According to ωB97M-V//ωB97X-D3(BJ), the gas-phase ion-pair formation e⁻ + Hhfac → hfac⁺ (rearranged) + H⁻ + e⁻ (parent molecule: hexafluoroacetylacetone (enol), hfac: the neutral radical of the hexafluoroacetylacetonato ligand) (remark: not checked against measurements) has a 0 K thermochemical threshold energy of 13.41 eV.
At the CCSD(T)//ωB97X-D3(BJ) level, the reaction CH$_2$I$_2$(g) + e⁻ → CH$_2$I⁻(g) + I(g) (remark: not checked against measurements) shows a 0 K thermochemical threshold energy of 0.98 eV.
At the PBE0-D3(BJ)//ωB97X-D3(BJ) level, the gas-phase EI fragmentation pathway InH$_2$F + e⁻ → InH$_2$ + F⁺ + 2e⁻ (remark: not checked against measurements) shows a 0 K thermochemical threshold energy of 22.36 eV.
According to r2SCAN-D4//ωB97X-D3(BJ), the gas-phase dissociative electron attachment e⁻ + ZrCl(NMe2) → ZrCl⁻ + NMe2 (remark: not checked against measurements; a ground state's spin is unsure) has a 0 K thermochemical threshold energy of 2.93 eV.
According to PBE0-D3(BJ)//ωB97X-D3(BJ), the gas-phase dissociative electron attachment e⁻ + Hf(OMe)4 → Hf(OMe)3 + OCH3⁻ (remark: not checked against measurements) has a 0 K thermochemical threshold energy of 3.50 eV.
At the PBE0-D3(BJ)//ωB97X-D3(BJ) level, the dipolar dissociation (DD) channel e⁻ + Rh(PF$_3$)$_4$ → [PF$_3$]⁻ + [Rh(PF$_3$)$_3$]⁺ + e⁻ (gas phase) (remark: not checked against measurements) shows a 0 K thermochemical threshold energy of 8.93 eV.
At the B2GP-PLYP-D3(BJ)//ωB97X-D3(BJ) level, the gas-phase EI fragmentation CBr$_2$I + e⁻ → [CBr$_2$]⁺ + I + 2e⁻ (remark: not checked against measurements) shows a 0 K thermochemical threshold energy of 10.47 eV.
According to r2SCAN-D4//ωB97X-D3(BJ), the gas-phase dissociative electron attachment e⁻ + TiCp2Me2 → TiCp2Me⁻ + CH3 (remark: not checked against measurements) has a 0 K thermochemical threshold energy of 1.28 eV.